tetragonal Nb5Te4 (No. 87), manganese atom occupying a niobium lattice site (7-fold site), 1/15 substitution | DFT (PBEsol) (remark: doubtful: it relaxed to a cell whose proportions differ from the given one's by over 8%) | substitution energy: 0.7 eV
monoclinic In3Ga3Al2As8 (No. 8), beryllium atom occupying an aluminum lattice site (site 1 of 2), 1/6 substitution | HSE06 hybrid DFT (remark: doubtful: it includes the strain energy of another functional's geometry) | substitution energy: 1.7 eV
SrPd4In (F-43m), Cu substituting for Pd, 1 in 16 | DFT (PBEsol) | substitution energy: 0.3 eV
hexagonal close-packed aluminium, mercury at a substitutional site, 1/48 substitution | mBEEF (remark: doubtful: it includes the strain energy of another functional's geometry) | substitution energy: 0.5 eV
In2Al5Sb7 (I-4m2), Cd substituting for Al (site 3 of 3), 1 in 10 | r2SCAN-L (remark: doubtful: it includes the strain energy of another functional's geometry) | substitution energy: 0.8 eV
orthorhombic Hg8STe7 (No. 42), aluminum atom occupying a mercury lattice site (site 2 of 4), 1/16 substitution | r2SCAN+rVV10 (remark: doubtful: it includes the strain energy of another functional's geometry) | substitution energy: -0.5 eV
tetragonal Ru2CoNiAl4 (No. 123), manganese atom occupying a ruthenium lattice site (site 1 of 2), 1/8 substitution | MS-PBEl (remark: doubtful: it includes the strain energy of another functional's geometry) | substitution energy: 1.5 eV
rhombohedral LiScTi2O6 (No. 146), bismuth atom occupying a titanium lattice site (6-fold site), 1/8 substitution | HSE06 hybrid DFT | substitution energy: 8.2 eV
triclinic CaSi2O5, gallium atom occupying a silicon lattice site (site 5 of 5), 1/8 substitution | r2SCAN meta-GGA | substitution energy: 5.1 eV
cubic zirconium mononitride, lutetium atom occupying a zirconium lattice site, 1/27 substitution | r2SCAN meta-GGA | substitution energy: -0.3 eV
tetragonal Ti4Ga5Sn (No. 83), mercury atom occupying a gallium lattice site (next to 5 Ga, 1 Sn and 6 Ti), 1/15 substitution | AM05 (remark: doubtful: it includes the strain energy of another functional's geometry) | substitution energy: 0.9 eV
rhombohedral SrLa2ZrO6 (No. 146), titanium atom occupying a zirconium lattice site, 1/4 substitution | r2SCAN+D3(BJ)-ATM | substitution energy: 1.2 eV
rhombohedral Ti3Ni4 (No. 148), bismuth atom occupying a titanium lattice site, 1/12 substitution | DFT (PBEsol) (remark: doubtful: the cells may differ in a second way, such as a distortion that only some of them made, so their differences needn't come from the stated change) | substitution energy: 1.2 eV
monoclinic CaScAuSe3 (No. 11), silver atom occupying a calcium lattice site, 1/4 substitution | vdW-DF-cx (remark: doubtful: it includes the strain energy of another functional's geometry) | substitution energy: 4.5 eV
SnSi5C6 (R3), N substituting for C (site 2 of 4), 1 in 24 | DFT-LDA (remark: doubtful: it includes the strain energy of another functional's geometry) | substitution energy: -0.4 eV
trigonal HfSn2S2Se4 (No. 156), chlorine atom occupying a sulfur lattice site (next to 3 Hf), 1/8 substitution | HSE06+D3(BJ) (remark: doubtful: it includes the strain energy of another functional's geometry) | substitution energy: 0.3 eV
Ti2CrZn (P4/mmm), Ta substituting for Ti, 1 in 16 | DFT (PBEsol) | substitution energy: 0.2 eV
cubic perovskite strontium metasilicate, calcium atom occupying a strontium lattice site, 1/8 substitution | r2SCAN meta-GGA | substitution energy: -0.4 eV
orthorhombic MgPd7Te2 (No. 69), bromine atom occupying a tellurium lattice site, 1/6 substitution | SevenNet-0 (machine-learned potential) | substitution energy: 1.7 eV
tetragonal VSiTe (No. 129), iodine atom occupying a tellurium lattice site, 1/8 substitution | r2SCAN+D3(BJ) | substitution energy: 0.2 eV
Ta2Co (I4/mcm), Hf substituting for Ta, 1 in 16 | HSE06 hybrid DFT | substitution energy: 0.2 eV
orthorhombic CuGa3Al2O8 (No. 44), fluorine atom occupying an oxygen lattice site (next to 2 Al and 2 Ga), 1/16 substitution | r2SCAN+rVV10 | substitution energy: 1.6 eV
trigonal TaNb2WCo8 (No. 156), zirconium atom occupying a niobium lattice site (next to 12 Co, 1 Nb and 3 W), 1/6 substitution | HSE06 hybrid DFT (remark: doubtful: it includes the strain energy of another functional's geometry) | substitution energy: -0.2 eV
trigonal Ti2Pt2SSe7 (No. 156), tellurium atom occupying a selenium lattice site (site 6 of 7), 1/21 substitution | PET-MAD-S 1.6 (machine-learned potential) (remark: doubtful: it includes the strain energy of another functional's geometry) | substitution energy: 0.6 eV
trigonal Ga3Al5N7P (No. 156), silicon atom occupying an aluminum lattice site (site 2 of 5), 1/15 substitution | PET-OMat-S (machine-learned potential) | substitution energy: 1.8 eV
tetragonal CoPt2Al (No. 123), lead atom occupying an aluminum lattice site, 1/8 substitution | r2SCAN meta-GGA (remark: doubtful: the cells may be in different spin or electronic states, so their differences needn't come from the stated change) | substitution energy: 2.4 eV
bridgmanite (magnesium metasilicate), tantalum atom occupying a magnesium lattice site, 1/8 substitution | HSE06 hybrid DFT (remark: doubtful: it includes the strain energy of another functional's geometry) | substitution energy: 8.5 eV
hexagonal Y2TeS (No. 194), nitrogen atom occupying a sulfur lattice site, 1/8 substitution | rVV10 (remark: doubtful: it includes the strain energy of another functional's geometry) | substitution energy: 1.2 eV
orthorhombic Si5C (No. 36), oxygen atom occupying a carbon lattice site, 1/6 substitution | r2SCAN meta-GGA | substitution energy: -3.2 eV
stannite-type Cu2CdSiTe4, bismuth atom occupying a copper lattice site, 1/8 substitution | PET-OMat-S (machine-learned potential) | substitution energy: 2.0 eV
hexagonal WRh3 (No. 194), tantalum atom occupying a tungsten lattice site, 1/6 substitution | PET-OMAD-S (machine-learned potential) | substitution energy: -1.3 eV
β-distrontium silicate, hafnium atom occupying a strontium lattice site (8-fold site), 1/8 substitution | r2SCAN meta-GGA | substitution energy: 4.6 eV